First-principles data

crystal & space group & system & theory & remark & work function [eV] \\
\hline
BaYPd$_2$Ga$_2$ & #164 & (11$\bar{2}$0) face, 6.8-Å-thick slab & HISS & - & 3.2 \\
TaIr$_2$ & - & (010)-oriented film, around 12 angstroms thick, outermost iridium swapped out for cobalt & DFT (PBEsol) & - & 4.6 \\
V2Ru2Ga & Cmcm & (001) surface, 8.3 Å film & DFT (PBEsol) & - & 4.9 \\
Ba2AgSi & R3m & (11-20) surface, 9.1 Å film & BEEF-vdW & - & 2.8 \\
Ta$_6$VFe & #139 & (100) face, 8.9-Å-thick slab & hybrid DFT (HSE06) & - & 4.8 \\
AuPd$_2$InSn$_2$ & #164 & (10$\bar{1}$0) face, 15.9-Å-thick slab & DFT (r2SCAN) & doubtful: the cells may differ in a second way, such as a distortion that only some of them made, so their differences needn't come from the stated change & 4.7 \\
Pt3Pd7 & C2/m & (100) surface, 20.6 Å film & DFT (PBEsol) & - & 5.1 \\
MgRh2Al & P4/mmm & (110) surface, 6.4 Å film & WC & - & 4.3 \\
indium bismuthide (InBi) & #187 & (11$\bar{2}$0) face, 8.6-Å-thick slab & DFT (PBEsol) & - & 4.1 \\
YCuAs$_2$ & #139 & (100) face, 7.7-Å-thick slab & DFT (PBEsol) & - & 4.5 \\
MgY2Sc & P4mm & (110) surface, 12.4 Å film & hybrid DFT (HSE06) & - & 3.1 \\
LaGa6 & P4/nbm & (101) surface, 7.1 Å film & DFT (r2SCAN) & - & 4.2 \\